Simulation summary

[r2SCAN+rVV10] intermetallic EuHgPb (space group P6₃mc): calculated band gap = 0.00 eV
[HSE06] strontium yttrium aluminum oxide SrY₂Al₂O₇ (space group I4/mmm): calculated band gap = 5.46 eV
[HSE06] GaGe2As (space group Pmm2): calculated band gap = 0.80 eV
[HSE06] intermetallic Cs₂Rb₃AgAu₄ (space group R-3m): calculated band gap = 0.00 eV
[r2SCAN] hafnium iridium tin antimonide HfIr₂Sn₂Sb (space group R3m): calculated band gap = 0.00 eV
[HSE06] caesium tetraiodoaluminate (CsAlI₄) (space group I-4): calculated band gap = 4.59 eV
[an optimally tuned hybrid with spin-orbit coupling] Rb2Pd3S4 (space group Fmmm): calculated band gap = 2.44 eV
[r2SCAN] intermetallic CaGa (space group Cmcm): calculated band gap = 0.00 eV
[HSE06] cesium nickel selenide Cs₂Ni₃Se₄ (space group Fmmm): calculated band gap = 1.96 eV
[HSE06] MgSnAsP (space group I2₁2₁2₁): calculated band gap = 1.66 eV
[HSE06] potassium manganese selenide K₂MnSe₂ (space group Ibam): calculated band gap = 3.18 eV
[HSE06] Be₂PI (space group Pmmn): calculated band gap = 1.65 eV